Substitutional Sn on the Ta site at the 1/2⟨111⟩ edge dislocation in Ta (Im-3m) (Burgers vector 1/2⟨111⟩, line along ⟨112⟩, glide plane (110), one defect per 8.0 Å of line) was studied in DFT (PBEsol) (remark: the same calculation in r2SCAN missed its lab check), where its defect–dislocation interaction energy, with attraction counted as positive equals 0.20 eV.
Within HSE06 on r2SCAN geometries, an O atom (bonded to 2 In and 1 Ga; to 3 In and 1 Ga without the defect; 3.45 Å from the defect) at an O vacancy (charge 0; the missing O was bonded to 3 In; nearest metals In at 1.7 Å, In at 2.1 Å, In at 2.4 Å, Ga at 2.9 Å and Ga at 3.5 Å) in amorphous InGaZnO4 (cooled at 3 K/ps) (remark: such values missed their lab check; a learned potential made the glass) is found to have a C_Q(¹⁷O) of 3.45 MHz.
Within DFT (r2SCAN), Sc substituting for Al at the coincidence interface of Al3Sc(111) with N-terminated WC-type TaN(0001) (one antisite atom per 0.87 nm², matched at 1:4 surface cells, rotated by 0°, TaN strained by -1.6% and -1.6%) (remark: not checked against measurements; an idealized interface, with no sites tried inside the TaN; the conductor would break within itself first; the fracture surfaces are metastable) is found to have a free-surface segregation energy from a substitutional site in bulk Al3Sc (negative if bound) (antisite atom on the TaN fracture surface) of -4.62 eV.
o-ZrO2 (Pca21) with 6.25 cation % La filled layer by layer into adjacent cation planes stacked along [001] and compensating vacancies at 1.56% of the O positions (stress-free, Zr30La2O63 cell) was studied in DFT (PBEsol) (remark: not checked against measurements), where its mean electronic dielectric constant equals 5.47.
Within r2SCAN+rVV10, the reaction In(acac)2* + F* → In vacancy + InF(acac)2(g) at a top In atom (originally bonded to 3 O and 3 F) on fluorinated bixbyite In2O3(111), with 3.4 F per nm² (1.78 nm² cell) (remark: not checked against measurements; a state may be metastable) is found to have an E_des(etch product) of 5.40 eV.
One NH3 molecule in hydrogenated a-SiCN containing 39 atom % H (Si36N22C28H54 supercell) (at one cell's bottleneck, in a ring of 12 Si, 5 C and 7 N atoms, centred 1.38 Å from the nearest atom of the undisturbed glass, closest contact H to H 1.83 Å, at the transition state) was studied in r2SCAN+rVV10 (remark: the glass is a bond-switching model; a lower path may be missing), where its 7th highest harmonic frequency of the guest (host atoms fixed) equals 640 1/cm, its 8th highest harmonic frequency of the guest (host atoms fixed) equals 420 1/cm, its 9th highest harmonic frequency of the guest (host atoms fixed) equals 350 1/cm, its 10th highest harmonic frequency of the guest (host atoms fixed) equals 340 1/cm and its 11th highest harmonic frequency of the guest (host atoms fixed) equals 280 1/cm.
Within rev-vdW-DF2, SiH2Cl2/O-terminated TiN(111), O filling the next N layer, one in three O bearing H (coverage 1.08 per nm², intact) (remark: not checked against measurements; an idealized termination) is found to have an adsorption energy (negative if bound) of -0.43 eV.
Within r2SCAN+rVV10, wurtzite ZnO with 8.33% Ca on the cation sublattice ((0001) film at +3% biaxial strain, one quasi-random Zn44Ca4O48 cell) is found to have a unit-cell volume per cation site of 24.60 Å³, a unit-cell c/a ratio of 1.485, an average internal structural parameter u of 0.4034 and an average in-plane stress (positive = tensile, negative = compressive) of 5.2 GPa.
Interstitial Si in rutile SnO2 (with the pure elements as reservoirs) was studied in r2SCAN with HSE06 band edges (remark: a lower state may be missing; an unsure finite-size correction; not checked against measurements), where its defect formation energy at mid-gap equals -4.02 eV and its stable charge state q at midgap EF equals 4 e.
Within binary-encounter-Bethe (BEB) theory on Hartree-Fock orbitals with an ωB97M-V threshold, gaseous BBr3(OMe2) (name: tribromo(dimethyl ether)boron) (remark: not checked against measurements) is found to have a maximum total electron ionization cross section σ_max of 20.5 Å² and an energy of the electron-impact ionisation cross-section maximum of 68 eV.
Within DFT (r2SCAN), a Ga atom (bonded to 5 O at 1.82 to 2.26 Å) in amorphous phase of In-Ga-Zn-O with 1:3:2 cation stoichiometry (defect-free, quenched sample 3) (remark: such values missed their lab check; a learned potential made the glass) is found to have a NQCC C_Q for Ga-71 of 28.8 MHz and a quadrupolar asymmetry parameter ηQ of 0.57.
Within ωB97X-D3(BJ), gaseous TiClBr⁺ (doublet, cation of: bromochlorotitanium) is found to have a harmonic frequency 1 of 3 (lowest to highest) of 73 1/cm, a harmonic frequency 2 of 3 (lowest to highest) of 397 1/cm and a harmonic frequency 3 of 3 (lowest to highest) of 549 1/cm.
the reaction SiH* → H* + Si* on Mo(110) precovered with 14.3 Si per nm² (1.12 nm² cell) was studied in optB88-vdW//rev-vdW-DF2 (remark: not checked against measurements; the surface itself rearranges; the layer rearranges into a higher form than its reference, and a lower one may exist), where its reaction energy at infinite separation of the adsorbed species equals -0.35 eV.
Within r2SCAN-D4//ωB97X-D3(BJ), the gas-phase dissociative ionization e⁻ + SiMe3(OiPr) → SiMe2(OiPr) + CH3⁺ + 2 e⁻ (remark: not checked against measurements) is found to have a thermochemical reaction threshold ΔE(0 K) of 13.80 eV.
Within r2SCAN+rVV10, an inhibitor layer of acetic acid (bound by AcOH + OH* → C2H3O2* + H2O) on a-HfO2 with a surface OH coverage of 6.7 per nm² (1.19 nm² cell) (remark: this method missed its lab check on layers' densities and losses; one patch of a glass that a learned potential made) is found to have a stepwise reaction energy per added molecule for a coverage increase from 5 to 5.9 molecules/nm² of -0.13 eV and a stepwise reaction energy per added molecule for a coverage increase from 5.9 to 6.7 molecules/nm² of 0.25 eV.
A freestanding [110]-oriented nanowire, 1.53 nm in diameter, of Ir-Al compound IrAl (Pm-3m) (58 atoms per repeat, as Al29Ir29) was studied in DFT (r2SCAN) (remark: this method missed its lab check on elements' work functions; magnetic here, unlike the bulk, perhaps spuriously), where its electron work function equals 4.49 eV.